Simulation summary

tetragonal Sc$_{2}$Pd$_{2}$Sn (space group #127), (100) face, 3.7 Å film by HSE06 hybrid DFT => density of states within about 0.2 eV of the Fermi level 0.363 states/eV per atom
rhombohedral Mg$_{3}$Ga (space group #166), (0001) face, 9.9 Å film by HSE06 hybrid DFT (remark: doubtful: the k-mesh, or the interpolation on it, may be too coarse) => density of states within about 0.2 eV of the Fermi level 0.427 states/eV per atom
V3Rh2Pt (space group P4/mmm), (110) surface, 3.8 Å film by HSE06 hybrid DFT => density of states within about 0.2 eV of the Fermi level 0.861 states/eV per atom
monoclinic Zr$_{8}$C$_{3}$N$_{2}$ (space group #12), (110) face, 16.7 Å film by DFT-LDA => density of states within about 0.2 eV of the Fermi level 0.640 states/eV per atom
orthorhombic W$_{2}$PtPd$_{3}$ (space group #25) by HSE06 hybrid DFT => density of states within about 0.2 eV of the Fermi level 0.422 states/eV per atom
MgLaY, (100) thin film, about 8 Å thick, with In for the outermost Mg by MS1 => density of states within about 0.2 eV of the Fermi level 1.690 states/eV per atom
hexagonal Y$_{3}$PtGa$_{3}$Sn$_{2}$ (space group #189), (10$\bar{1}$0) face, 6.3 Å film by HSE06 hybrid DFT (remark: doubtful) => density of states within about 0.2 eV of the Fermi level 0.333 states/eV per atom
MnB4, (010) film, about 11 Å thick, with Ga for the outermost B by HISS (remark: doubtful) => density of states within about 0.2 eV of the Fermi level 0.089 states/eV per atom
tetragonal RuSn$_{2}$ (space group #140), (100) face, 9.5 Å film by r2SCAN meta-GGA => density of states within about 0.2 eV of the Fermi level 0.727 states/eV per atom
tetragonal MgSc$_{4}$Al$_{5}$ (space group #123) by HSE06 hybrid DFT => density of states within about 0.2 eV of the Fermi level 0.413 states/eV per atom
tetragonal Sc$_{5}$RuAl$_{4}$ (space group #123), (110) face, 4.7 Å film by DFT-LDA => density of states within about 0.2 eV of the Fermi level 0.883 states/eV per atom
YScCr2O8 (space group I-4m2), (100) surface, 10.4 Å film by DFT (PBEsol) => density of states within about 0.2 eV of the Fermi level 0.601 states/eV per atom, spin polarisation near the Fermi level 98.75 %, largest spin moment on one atom 1.076 μB